## ReAl6 (Cmcm, no. 63), off-center Cl on Re's site
DFT (r2SCAN) results
remark: not checked against measurements; a lower pair with a displaced host atom isn't counted; may depend on the cell's size
formation energy relative to the most stable Cl site in the extreme Al-rich limit, where a native defect has zero formation energy: 0.00 eV
formation energy relative to the most stable Cl site in the extreme Re-rich limit, where a native defect has zero formation energy: 2.02 eV
relative formation energy of Cl (most stable site = 0) at chemical potentials midway between the two limits: 0.68 eV